DFT results

tantalum nitride (P-6m2), random vacancies on the Ta sublattice, concentration 24% on the tantalum sublattice, 11.8 per 100 sites overall | DFT (PBEsol) (remark: a cell changed shape, which a film might not allow) | root-mean-square displacement of the atoms from their lattice sites: 0.25 Å | largest principal strain against the perfect crystal at equal volume (in any cell, uncertain by up to 2 points): 3.5 %
amorphous In-Ga-Zn-O (In:Ga:Zn = 5:1:6), O atom (bonded to 4 In; 2.97 Å from the defect) at an O vacancy (charge 0; the missing O was bonded to 3 In; nearest metals In at 1.3 Å, In at 2.2 Å, In at 3.0 Å, Zn at 3.3 Å and In at 3.3 Å) | DFT (r2SCAN) (remark: not checked against measurements; a learned potential made the glass; includes a lasting rearrangement of the glass; with the core hole its sign may differ) | initial-state O 1s binding-energy shift (relative to its element's mean in the defect-free film): 0.44 eV | initial-state O 1s binding-energy shift (relative to the same atom without the defect): -0.21 eV
reaction Al(Me-amd)(CH3)2* → Al(CH3)2* + Me-amd* on Rh(111), Me-amd: N,N'-dimethylacetamidinate | harmonic transition-state theory on RPBE//rev-vdW-DF2 | log10 of the forward rate constant in s⁻¹ (200 °C): 10.8 | log10 of the forward rate constant in s⁻¹ (300 °C): 11.3 | log10 of the forward rate constant in s⁻¹ (400 °C): 11.7 | log10 of the backward rate constant in s⁻¹ (300 °C, per site at unit coverages): 7.0 | log10 of the reaction probability per collision from the gas (300 °C): -9.5
pseudomorphic Nb on bare θ-TaN(0001), ending in Ta | DFT (PBEsol) (remark: the same calculation in r2SCAN+rVV10 missed its lab check on wetting; the program warned about an electronic state) | binding energy per atom of the first monolayer against free atoms (positive if bound): 7.90 eV
freestanding Hf0.5Zr0.5O2 membrane with (010) faces and 6 cation layers, derived from the antipolar orthorhombic Pbca polymorph, 10.0 x 5.2 x 5.1 Å reference cell for hkl, interleaved Hf and Zr planes, top and bottom surfaces each with 5 H2O adsorbed per 51 Å² cell | PBEsol on r²SCAN+rVV10 geometries (remark: the same calculation in r2SCAN+rVV10 missed its lab check) | surface energy (mean of both faces, relative to the crystal and free H2O at 0 K): -0.31 J/m2 | energy change from the bare film (per H2O taken up, negative if favorable): -1.270 eV
amorphous Ga2O3, O atom (bonded to 3 Ga; 3.67 Å from the defect) at interstitial H (charge +1; as a hydroxyl; nearest metals Ga at 2.4 Å, Ga at 2.5 Å, Ga at 2.7 Å, Ga at 3.1 Å and Ga at 3.3 Å) | DFT (r2SCAN) (remark: not checked against measurements; a learned potential made the glass; includes a lasting rearrangement of the glass; without the cell's charged background, about 0.2 eV higher per unit of positive charge; with the core hole its sign may differ) | initial-state O 1s binding-energy shift (relative to its element's mean in the defect-free film): -0.09 eV | initial-state O 1s binding-energy shift (relative to the same atom without the defect): -0.31 eV
diamond cubic silicon, vanadium in an interstitial position | DFT (r2SCAN) | distance from the V atom to its nearest neighbour, Si (charge +2): 2.46 Å | distance from the V atom to its nearest neighbour, Si (charge -1): 2.36 Å
reaction SiH4* → SiH3* + H* on Ni/Si-terminated NiSi(111) precovered with 1.3 (Cp) per nm², slab cell with a surface area of 1.54 nm² | rev-vdW-DF2 (remark: this method missed its lab check on clean surfaces' barriers; the barrier may be too low, as DFT didn't follow the whole path) | reverse activation barrier from the separately adsorbed products: 1.38 eV | energy of the transition state relative to the gas-phase reactant: -0.16 eV
ZrO2 in the antipolar Pbca structure, dual-substituted on the cation sublattice with 12.5% Ga and 12.5% Nb, unstressed, disorder represented by a single Zr24Ga4Nb4O64 quasirandom cell | r²SCAN+rVV10 (remark: not checked against measurements) | energy relative to the monoclinic phase: 53.9 meV per formula unit
titanium disilicide (Cmcm), random vacancies on the Ti sublattice, concentration 18% on the titanium sublattice, 6.1 per 100 sites overall | DFT (PBEsol) | density of states at the Fermi level: 0.33 states/(eV atom)
reaction SiFCl2I(g) + e⁻ → SiFClI⁻(g) + Cl(g) | B2GP-PLYP-D3(BJ)//ωB97X-D3(BJ) (remark: not checked against measurements) | thermochemical threshold energy at 0 K: 1.68 eV
short-circuited SrVO3/PbTiO3/SrVO3 (001) capacitor with a tetragonal P4mm film and VO2-terminated electrodes, 17 cation-containing layers, PbO facing the electrodes, cubic SrVO3 perovskite strained into registry with the film, atomically abrupt, monodomain | HSE06 band edges on the r²SCAN+rVV10 line-up (remark: this method missed its lab check; carriers spilled into the film in r2SCAN+rVV10, so barriers and fields reflect a pinned band edge, not the interface) | electron barrier (interface that the polarization points away from): 1.19 eV | electron barrier (interface that the polarization points toward): 0.04 eV | hole barrier (interface that the polarization points away from): 1.71 eV | hole barrier (interface that the polarization points toward): 2.85 eV
a-GaZnO (Ga:Zn = 2:1), Ga atom (neighbours O at 1.81, 1.84, 1.86 and 1.86 Å; nearest metal Zn at 3.12 Å; 4.67 Å from the defect) at an O vacancy (charge +1; the missing O was bonded to 2 Ga and 1 Zn; nearest metals Zn at 1.6 Å, Ga at 1.7 Å, Ga at 3.1 Å, Ga at 3.3 Å and Ga at 3.3 Å) | HSE06 on r²SCAN geometries (remark: a learned potential made the glass; this form is never the stable one in HSE06) | net s spin on the atom (in its PAW sphere): 0.002 electrons | net p spin on the atom (in its PAW sphere): 0.002 electrons | net d spin on the atom (in its PAW sphere): 0.001 electrons
gas-phase ion-pair formation e⁻ + TiCl3(SMe) → TiCl3⁻ + SMe⁺ + e⁻ | CCSD(T)//ωB97X-D3(BJ) (remark: not checked against measurements; a large triples correction) | thermochemical threshold energy at 0 K: 10.13 eV
the gas-phase abstraction CuI + SiH3 → Cu + SiH3I | r²SCAN-D4//ωB97X-D3(BJ) (remark: the same calculation in ωB97M-V missed its lab check on activation energies; the saddle lies below the separated products) | activation enthalpy at 298 K (from separated reactants, doublet path): -73.1 kJ/mol
beta-silicon nitride, substitutional vanadium on the silicon site, q = -1, spin state 2S = 2 | DFT (r2SCAN) | on-site force constant of V (softest direction): 17.9 eV/Å² | on-site force constant of V (intermediate direction): 27.6 eV/Å² | on-site force constant of V (stiffest direction): 28.6 eV/Å²
amorphous In-Ga-Zn-O (In:Ga:Zn = 3:2:1), O atom (neighbours Zn at 1.93 Å (which has 4 O), Zn at 2.00 Å (4 O), In at 2.15 Å (6 O), In at 2.37 Å (6 O); H at 2.27 Å; 2.28 Å from the defect) at interstitial H (charge 0; as H on metal; nearest metals Zn at 1.7 Å, Ga at 2.5 Å, In at 2.8 Å, Ga at 2.9 Å and In at 2.9 Å) | LAK on r²SCAN geometries (remark: a learned potential made the glass; this form is never the stable one in HSE06) | isotropic ¹⁷O hyperfine coupling: -70.0 MHz | principal ¹⁷O hyperfine value (smallest in size): -31.0 MHz | principal ¹⁷O hyperfine value (middle in size): -31.0 MHz | principal ¹⁷O hyperfine value (largest in size): -149 MHz
Ir (single atom) / free-standing pristine 1L 1H-NbS2, where the adatom comes to rest | rev-vdW-DF2 | Bader charge of Ir: -0.15 e | Hirshfeld moment of Ir: 0.00 μB | net spin moment: 0 μB | shortest Ir-S distance: 2.24 Å | shortest Ir-Nb distance: 2.69 Å
monoclinic zirconium dioxide (P21/c), substitutional rhodium on the zirconium site (Rh_Zr), total magnetic moment 3 μB for q = +2 and 2 μB for q = +1 | HISS + one-dimensional multiphonon theory with HSE06 coupling (remark: the same atoms are lower as another defect; the carrier changes its orbital on the way; the host also self-traps holes; other routes probably dominate; such values missed their lab check badly, and real capture can be far faster) | direct multiphonon capture cross-section at 300 K (hole capture at charge +1): 5.4e-20 cm²
a-InGaO (In:Ga = 1:1), O atom (bonded to 3 In and 1 Ga; 3.41 Å from the defect) at interstitial H (charge -1; as a hydroxyl; nearest metals In at 2.7 Å, In at 2.7 Å, Ga at 2.9 Å, In at 3.0 Å and In at 3.0 Å) | LAK on r²SCAN geometries (remark: such values missed their lab check; a learned potential made the glass; metals trap two of the electrons, and in HSE06 such forms are almost never as stable as charge +1) | quadrupole coupling C_Q of ¹⁷O: -1.64 MHz
rearranged form of amorphous SiO2 with F, recoil ejection of F from the surface, kick along the outward normal to the F atom, which has 1 F-Si bond to the surface and is outermost, 1.45 nm² cell at 0 K | DFT (r2SCAN) (remark: a learned potential made the glass) | length of its F-Si bond to the surface (before the kick): 1.57 Å | Bader charge of the kicked F (before the kick): -0.83 e | mean Bader charge of the Si bonded to it (before the kick): 3.25 e
gas-phase dissociation GeMe3(SiH3)⁺ → GeMe3⁺ + SiH3 | ωB97M-V//ωB97X-D3(BJ) (remark: not checked against measurements) | dissociation energy at 0 K: 0.87 eV
one Ag atom on free-standing pristine monolayer h-BN, at 4% biaxial tension | r²SCAN+rVV10 (remark: not checked against measurements) | barrier to pass through the sheet from where it lands: 7.53 eV
reaction Ru(Me-amd)2* → Ru(Me-amd)* + Me-amd* on Ru(0001), Me-amd: N,N'-dimethylacetamidinate | r²SCAN+rVV10//rev-vdW-DF2 (remark: this method puts whole depositions too far uphill) | reaction energy (each species adsorbed separately): 0.03 eV